DFT results

Formula	Space group	Case	Functional	Remark	Result
SnFe4Ti2C	P4/mmm	ε_biax = -3.6% in the (100) plane, all other strains zero	DFT (PBE)	-	total DOS at the Fermi energy 0.126 states/eV per atom
BiCuO2	P4mm	-	PBE+D3(BJ)	-	total DOS at the Fermi energy 0.181 states/eV per atom; Fermi-surface average of v_F 5.311 10⁵ m/s; Voigt–Reuss–Hill shear modulus 20.83 GPa; VRH Young's modulus 56.77 GPa; elastic constant C11 136.7 GPa; elastic constant C12 100.5 GPa
Nb3CrN4	Imm2	at 3 GPa	DFT (PBEsol)	-	total DOS at the Fermi energy 0.367 states/eV per atom
PbSn2In3La2	Pmmm	-	DFT (PBEsol)	-	total DOS at the Fermi energy 0.590 states/eV per atom
InZnCuSb2	Pmmm	6 GPa	DFT (PBE)	doubtful	total DOS at the Fermi energy 0.399 states/eV per atom
WHfSi4	F222	-	DFT (PBEsol)	-	total DOS at the Fermi energy 0.279 states/eV per atom
GaInCuNaO4	P3m1	-	DFT (PBEsol)	-	total DOS at the Fermi energy 0.147 states/eV per atom
AuCs2SbBr6	P4/mmm	-	PBE+D3(BJ)	doubtful	total DOS at the Fermi energy 0.154 states/eV per atom